First-principles data

Crystal & Space group & Case & Functional & min. optical phonon freq. at Γ (imag. as negative) [1/cm] \\
\hline
L12 TiAl3 & Pm-3m & -3% uniaxial strain along [110] & PET-MAD-S 1.6 (machine-learned potential) & 269.6 \\
TlSnBi & I4mm & - & MACE-MPA-0 (machine-learned potential) & 35.04 \\
Ni$_6$PdPt$_2$Fe$_3$ & Pmm2, orthorhombic & - & EAM (force field) & 72.38 \\
La$_2$MgSiO$_6$ & R$\bar{3}$, rhombohedral & - & MACE-MPA-0 (machine-learned potential) & 45.86 \\
ZrSi$_3$C$_4$ & Amm2, orthorhombic & - & GFN1-xTB (tight binding) & 115.4 \\
LaPb2BiO6 & R-3 & - & PET-OMat-S (machine-learned potential) & 50.37 \\
LaCdIn & P63mc & - & PET-MAD-S 1.6 (machine-learned potential) & 74.76 \\
Ir$_2$CoMgB & P4/mmm, tetragonal & - & PET-OMat-S (machine-learned potential) & 83.58 \\
La4Ge2SSe & Cmmm & - & HSE & 79.56 \\
Sr4Ni3P & Pmm2 & - & GGA-PBEsol & 46.08 \\
C$_7$H$_8$Se & P2$_1$, monoclinic & at 0.5 GPa & rVV10 & 35.26 \\
SnLa$_4$Se$_3$ & I4/mmm, tetragonal & - & PET-OMat-S (machine-learned potential) & 62.59 \\